PBEsol predicts that a Ti vacancy in a stack of monoclinic HfO2(010) between TiN(001) electrodes (electrode termination layer at interface 1, bonded to 5 N and 1 O atoms, sheet density 9.4×10¹³/cm²) (remark: one site in one model; only its sign was checked against measurements) has an electron barrier shift (positive for an increase in effective work function) of 0.39 eV.